Computed values

orthorhombic Pt₅Cu₇ [Cmmm] / EAM (force field) / bulk modulus: 172 GPa